Within r2SCAN, La₃Sn (space group Pm3̄m, #221) is found to have a formation energy of -0.56 eV/atom.